SrLaZr2O6 (I-42m)
functional: HSE06
electronic DOS in a window of about ±0.2 eV centered on the Fermi energy: 0.266 states/eV per atom

NiGeSb (R-3m)
functional: LDA
electronic DOS in a window of about ±0.2 eV centered on the Fermi energy: 0.333 states/eV per atom

SrCd2Ag3 (P6/mmm)
functional: WC
electronic DOS in a window of about ±0.2 eV centered on the Fermi energy: 0.318 states/eV per atom

Sr2NiCu (R3m)
functional: PBEsol
electronic DOS in a window of about ±0.2 eV centered on the Fermi energy: 0.753 states/eV per atom
modulus of rigidity (Hill average): 11.55 GPa
isotropic Young's modulus in the Voigt–Reuss–Hill (VRH) scheme: 30.26 GPa
elastic constant C11: 65.16 GPa
elastic constant C12: 25.46 GPa
elastic constant C13: 10.67 GPa

V3Ge (P4/mmm)
functional: PBEsol
electronic DOS in a window of about ±0.2 eV centered on the Fermi energy: 0.977 states/eV per atom
⟨v_F⟩: 2.291 10⁵ m/s
direction-averaged Drude plasma frequency: 3.753 eV
ω_p (basal plane): 3.433 eV
Drude ħω_p (c-axis component): 4.322 eV
ρ_0λ averaged over transport directions: 9.584 10⁻¹⁶ Ω m²

Sc3C2 (R-3c)
functional: LDA
electronic DOS in a window of about ±0.2 eV centered on the Fermi energy: 0.678 states/eV per atom
ΔE relative to P-3m1: 13.60 meV/atom

Nb2Pd (P4/nmm)
functional: MS-B86bl
electronic DOS in a window of about ±0.2 eV centered on the Fermi energy: 0.808 states/eV per atom

IrPd3 (Pm-3m)
functional: PBEsol
electronic DOS in a window of about ±0.2 eV centered on the Fermi energy: 1.445 states/eV per atom
⟨v_F⟩: 3.553 10⁵ m/s
modulus of rigidity (Hill average): 97.82 GPa
isotropic Young's modulus in the Voigt–Reuss–Hill (VRH) scheme: 259.4 GPa
elastic constant C11: 333.6 GPa
elastic constant C12: 206.4 GPa

CaHfGa (P4/nmm)
functional: PBEsol
electronic DOS in a window of about ±0.2 eV centered on the Fermi energy: 0.751 states/eV per atom
modulus of rigidity (Hill average): 26.90 GPa
isotropic Young's modulus in the Voigt–Reuss–Hill (VRH) scheme: 69.28 GPa
elastic constant C11: 94.50 GPa
elastic constant C12: 24.90 GPa
elastic constant C13: 42.34 GPa

B20 nickel monosilicide, -1% equibiaxial strain in (001)
functional: LDA (VWN)
electronic DOS in a window of about ±0.2 eV centered on the Fermi energy: 0.325 states/eV per atom

rhenium diboride (ReB2) (R-3m), +0.8% equibiaxial strain in (10-10)
functional: r²SCAN
electronic DOS in a window of about ±0.2 eV centered on the Fermi energy: 0.274 states/eV per atom
E(ε) − E(0): 2.578 meV/atom
average in-plane stress (tensile positive): 5.637 GPa

ZnIn2 (I4/mcm)
functional: v2-sregTM
electronic DOS in a window of about ±0.2 eV centered on the Fermi energy: 0.370 states/eV per atom

In3NPAs (P3m1), pressurized to 4 GPa
functional: rMS-RPBEl
electronic DOS in a window of about ±0.2 eV centered on the Fermi energy: 0.108 states/eV per atom

NbZn2Ga (P4/mmm), -1.5% [100] uniaxial strain
functional: r²SCAN
electronic DOS in a window of about ±0.2 eV centered on the Fermi energy: 0.196 states/eV per atom
⟨v_F⟩: 8.008 10⁵ m/s
E(ε) − E(0): 2.311 meV/atom
σ_uniaxial (tensile > 0): -3.140 GPa

W2GaP (P4mm)
functional: HSEsol
electronic DOS in a window of about ±0.2 eV centered on the Fermi energy: 0.216 states/eV per atom
⟨v_F⟩: 3.849 10⁵ m/s
modulus of rigidity (Hill average): 152.0 GPa
isotropic Young's modulus in the Voigt–Reuss–Hill (VRH) scheme: 366.0 GPa
elastic constant C11: 392.3 GPa
elastic constant C12: 151.0 GPa

Hf2Pd3Ag (P4mm), +1% uniaxial strain along [001], other dimensions held
functional: HSE06
electronic DOS in a window of about ±0.2 eV centered on the Fermi energy: 0.279 states/eV per atom
E(ε) − E(0): 1.375 meV/atom
σ_uniaxial (tensile > 0): 2.407 GPa

NbMo2Se2Te4 (P3m1)
functional: OFR2
electronic DOS in a window of about ±0.2 eV centered on the Fermi energy: 0.526 states/eV per atom

Ag4SrAs2 (R-3m)
functional: PBEsol
electronic DOS in a window of about ±0.2 eV centered on the Fermi energy: 0.125 states/eV per atom

Ga4AlPSb4 (R3m)
functional: AM05
electronic DOS in a window of about ±0.2 eV centered on the Fermi energy: 0.038 states/eV per atom

Ti3Mo3Ge2Si (P-62m)
functional: AM05
electronic DOS in a window of about ±0.2 eV centered on the Fermi energy: 0.817 states/eV per atom

Zn2Cu (P4/nmm), -1.2% equibiaxial strain in (001)
functional: r²SCAN
electronic DOS in a window of about ±0.2 eV centered on the Fermi energy: 0.206 states/eV per atom
average in-plane stress (tensile positive): -0.733 GPa

Zr2SSeTe2 (P3m1), +0.8% [11-20] uniaxial strain
functional: HSE12s+SOC
electronic DOS in a window of about ±0.2 eV centered on the Fermi energy: 0.195 states/eV per atom

Pt2CuZn (Fm-3m)
functional: LDA
electronic DOS in a window of about ±0.2 eV centered on the Fermi energy: 0.168 states/eV per atom
⟨v_F⟩: 9.981 10⁵ m/s

Pt5AgP (P4/mmm)
functional: LDA
electronic DOS in a window of about ±0.2 eV centered on the Fermi energy: 0.744 states/eV per atom

Ni3InSn2 (P6/mmm), +3% equibiaxial strain in (0001)
functional: LDA
electronic DOS in a window of about ±0.2 eV centered on the Fermi energy: 0.375 states/eV per atom

Hf5Al2 (C2/m), pressurized to 6 GPa
functional: PBEsol
electronic DOS in a window of about ±0.2 eV centered on the Fermi energy: 0.859 states/eV per atom

Co2RuSi2 (I4/mmm), -1% equibiaxial strain in (001)
functional: optB88-vdW
electronic DOS in a window of about ±0.2 eV centered on the Fermi energy: 1.212 states/eV per atom

FeCoSi2 (P4/mmm)
functional: LDA
electronic DOS in a window of about ±0.2 eV centered on the Fermi energy: 0.785 states/eV per atom
⟨v_F⟩: 2.247 10⁵ m/s
spin polarization near the Fermi level: 20.36 %
largest single-site spin moment (m_max): 0.363 μ_B

YTiRu2 (P4/mmm)
functional: r2SCAN+D3(BJ)
electronic DOS in a window of about ±0.2 eV centered on the Fermi energy: 0.414 states/eV per atom
⟨v_F⟩: 6.692 10⁵ m/s
direction-averaged Drude plasma frequency: 5.765 eV
ω_p (basal plane): 5.873 eV
Drude ħω_p (c-axis component): 5.544 eV
ρ_0λ averaged over transport directions: 11.21 10⁻¹⁶ Ω m²

Rh3NiGa2 (P-3m1), under +0.75% shear between [0001] and [11-20]
functional: rMS-RPBEl
electronic DOS in a window of about ±0.2 eV centered on the Fermi energy: 0.501 states/eV per atom
spin polarization near the Fermi level: -46.64 %
largest single-site spin moment (m_max): 1.016 μ_B

Ge3Si2C (P3m1), -1% equibiaxial strain in (10-10)
functional: SCAN
electronic DOS in a window of about ±0.2 eV centered on the Fermi energy: 0.065 states/eV per atom

LuZnGa3 (I4mm)
functional: PBEsol
electronic DOS in a window of about ±0.2 eV centered on the Fermi energy: 0.255 states/eV per atom
direction-averaged Drude plasma frequency: 4.924 eV
ω_p (basal plane): 5.344 eV
ρ_0λ averaged over transport directions: 16.99 10⁻¹⁶ Ω m²
ρλ figure of merit for basal-plane transport: 14.95 10⁻¹⁶ Ω m²
bulk resistivity × MFP, c direction: 23.37 10⁻¹⁶ Ω m²